First-principles data

formula & system & theory & remark & result \\
\hline
adsorbate-free Ru(0001) & surface Ru atom (bonded to 9 Ru, and to W of the adsorbate; level with the adsorbate-free surface's top heavy atom; one of 2 alike) beside the adsorbed product of the step WCl4* → WCl3* + Cl* (earlier: WCl5 dissociates at its bond to Cl), coverage 0.99 × 10¹⁴ cm⁻² & PBEsol ΔSCF on r2SCAN+rVV10 geometries & its lab check passed, but had no case like this; the product may have lower forms & Ru 3d5/2 binding energy (referenced to the Fermi level, calibrated to one measured line) 279.73 eV; Ru 3d5/2 core-level shift with respect to the substrate line -0.26 eV \\
clean (110) surface of RuAl & surface Ru atom (bonded to 6 Al and 4 Ru, and to N of the adsorbate; 0.1 Å above the adsorbate-free surface's top heavy atom; one of 2 alike) beside adsorbed atomic N, coverage 1.00 × 10¹⁴ cm⁻² & r2SCAN ΔSCF on r2SCAN+rVV10 geometries & its lab check passed, but had no case like this; its calibration, in a metal, may not carry over & Ru 3d5/2 binding energy (referenced to the Fermi level, calibrated to one measured line) 279.39 eV \\